DFT results

According to RPBE//rev-vdW-DF2, transfer of one Cl atom from adsorbed cyclo[CH(SiCl)CHCHCHCH] to the surface, giving cyclo[CH(Si)CHCHCHCH]*, on the silicon-terminated (111) facet of CoSi2 has an energy barrier for the surface reaction from the adsorbed initial state of 0.49 eV.
At the TASK on r2SCAN geometries level, Ge (Fd-3m) with Ga on 1.85% of the Ge sites (8.1×10²⁰ cm⁻³) (periodic array of neutral dopants, at the undoped r2SCAN lattice, no spin-orbit coupling, conduction band edge taken at L) (remark: the same calculation in HSE06 missed its lab check) shows a doping-induced increase in optical bandgap of 0.688 eV, a free-hole optical mass m_opt of 0.274 m_0 and a ħω_p of 2.02 eV.
According to harmonic transition-state theory on RPBE//rev-vdW-DF2, the reaction TiCl4* + Si* → TiCl3* + SiCl* on Si-terminated C54-TiSi2(111) precovered with 8.8 Si per nm² (1.36 nm² cell) (remark: the barrier may be too low, as DFT didn't follow the whole path; DFT didn't follow the whole path; may be too fast, as any rise to the separated fragments isn't counted) has a log₁₀(k1/s⁻¹), forward step, per site with θ = 1 for each adsorbed reactant, T = 200 °C of 7.5, a log₁₀(k1/s⁻¹), forward step, per site with θ = 1 for each adsorbed reactant, T = 300 °C of 8.3 and a log₁₀(k1/s⁻¹), forward step, per site with θ = 1 for each adsorbed reactant, T = 400 °C of 8.9.
According to LAK on r2SCAN geometries, an In atom (neighbours O at 2.08, 2.10, 2.13 and 2.20 Å; nearest metal Ga at 3.16 Å; 2.15 Å from the defect) at an O vacancy (charge +1; the missing O was bonded to 1 In and 2 Ga; nearest metals Ga at 1.7 Å, In at 2.1 Å, Ga at 2.5 Å, In at 3.1 Å and Ga at 3.6 Å) in amorphous InGaO_x (In/Ga = 1/2) (remark: a learned potential made the glass; this form is never the stable one in HSE06) has a l = 0 component of the spin population in the atom's PAW augmentation sphere of 0.047 electrons, an atomic p spin population (PAW sphere) of 0.046 electrons and a d-projected spin population within the atomic PAW sphere of 0.009 electrons.
According to DD-PBE0 on HSE06 geometries, interstitial platinum in alpha-quartz silicon dioxide (charge +1, spin 1/2, about C2 symmetry, nucleus: Pt with 2 O at 2.05 Å, part of the defect and with the most spin) has a local spin population from Voronoi analysis of 0.814 electrons.
According to ωB97X-D3(BJ), gaseous GeH3(SMe) (name: (methanethiolato)germane) has a center-to-ligand Ge-H separation of 1.530 angstrom, a R_Ge–S of 2.202 angstrom, a minimum bond angle θ(H–Ge–H) of 109 deg, a largest angle subtended at Ge by two H atoms of 111 deg, a minimum H-Ge-S angle of 107 deg and a max. bond angle H-Ge-S of 110 deg.
At the PBEsol on HSE06 geometries level, a substitutional gallium dopant next to a substitutional aluminum dopant in silicon-I (charge -1, spin 1/2, about C3v symmetry, nucleus: Si with 4 Si at 2.35 to 2.36 Å, 6.09 Å from the atom with the most spin, mean of 3 alike) shows a local spin population from Voronoi analysis of 0.026 electrons.
According to detailed balance with unit sticking on rev-vdW-DF2, adsorbed Nb(CH3O)5 on Si-terminated NbSi2(10-12) (remark: this method missed its lab check on binding energies) has a log10 k_des(200 °C) in s⁻¹ of -3.1, a log10 k_des(300 °C) in s⁻¹ of 1.4 and a log10 k_des(400 °C) in s⁻¹ of 4.5.
According to r2SCAN+rVV10 with PBEsol's Born charges and ε∞, SrTiO3 (perovskite, 8 f.u. cell, 4 Ba in place of Sr) (one quasi-random cell, (001) film clamped to the lattice of SrRuO3, space group P42mc, pseudocubic axes a ≤ b, single domain at 0 K and fixed strain) (remark: this method missed its lab check; for one orientation of the dopants; the cell is polar, so this may be a frozen ferroelectric's response; omits the quantum motion that keeps real SrTiO3 non-polar) has a Tr(ε_static)/3 of 296, a through-thickness static relative permittivity of 37.9, a static k-value in the a direction of 425, a static dielectric tensor component εbb of 425 and a static permittivity εc of 37.9.
At the RPBE//rev-vdW-DF2 level, the surface reaction Al(CH3)3Cl(ads) + MoOCl3(ads) → Al(CH3)2Cl(ads) + MoO(CH3)Cl3(ads) on Mo(321) (remark: this method puts whole depositions too far uphill) shows a reaction energy for separately adsorbed reactants and products of -0.25 eV.
At the rev-vdW-DF2 level, Al(CH3CH(CH2)CH3)F adsorbed on Al/Ir-terminated IrAl(110) shows a smallest bond length between Al of the adsorbate and Ir of the surface of 2.55 angstrom, a shortest bond from adsorbate Al to surface Al of 2.72 angstrom, a smallest bond length between F of the adsorbate and Al of the surface of 1.92 angstrom, a d(Al–C) in the adsorbate of 1.97 angstrom, a largest C-C bond length inside the adsorbate of 1.54 angstrom and a d(Al–F) in the adsorbate of 1.83 angstrom.
According to ωB97M-V/SMD//B3LYP-D4 with no outer waters, the monocation [Ru(C5H7O2)(H2O)4]⁺ in water solution (octahedral, singlet, ligand bound by 2 carbonyl O; ligand, in any protonation state: acetylacetonate) (remark: a structure keeps a stray imaginary mode) has a Wiberg bond order from Ru to the ligand's carbonyl O of 0.41, a lowest Ru–H2O bond order (Wiberg) of 0.24 and a largest Ru–water Wiberg bond order of 0.28.
According to HSE06 ΔSCF, an O atom (bonded to 2 Ga at 1.87 to 1.89 Å, 1 Zn at 2.13 Å and 1 In at 2.48 Å; 2.8 Å from the defect's centre; 5.0 Å into the amorphous InGa3Zn2O8 from the interface) at an O vacancy (charge +2; 2.5 Å into the amorphous InGa3Zn2O8 from the interface) in a stack of amorphous InGa3Zn2O8 with an amorphous HfO2 overlayer (remark: atoms' shifts narrowly missed their lab check; one small model of the interface; includes a wider rearrangement of the stack) has an O 1s binding energy shift with respect to the same atom without the defect of 0.96 eV.
At the r2SCAN+rVV10 level, a slab model of the orthorhombic Pca21 HfO2 (101) surface (free-standing, 16 cation layers) (polar axis c, bare, faces named by its polarization as cut) (remark: not checked against measurements; the film left that phase as it relaxed, and what it became depends on the search; the phase may yet survive in DFT; a lower form may have been missed) shows a mean cation q_Bader (cation layer 13 from the +P face) of 2.66 e, a mean cation q_Bader (cation layer 14 from the +P face) of 2.66 e, a mean cation q_Bader (cation layer 15 from the +P face) of 2.65 e and a mean cation q_Bader (cation layer 16 from the +P face) of 2.57 e.
At the HSE06 ΔSCF level, an O atom (bonded to 1 H at 0.97 Å and 2 Al at 1.86 Å; bonded to the added H; 3.1 Å into the amorphous Al2O3 from the interface) at interstitial H (charge +1; 4.0 Å into the amorphous Al2O3 from the interface) in a stack of amorphous SiO2 with an amorphous Al2O3 overlayer (remark: atoms' shifts narrowly missed their lab check; one small model of the interface) shows a core-level shift (CLS) of O 1s from its mean binding energy inside the pristine (defect-free) amorphous Al2O3 of 3.03 eV.
According to r2SCAN-D4//ωB97X-D3(BJ), the gas-phase dissociative ionization e⁻ + Al(vinyl)Cl2 → Al(vinyl)Cl⁺ + Cl + 2 e⁻ (remark: not checked against measurements) has a reaction threshold energy from thermochemistry at 0 K of 12.14 eV.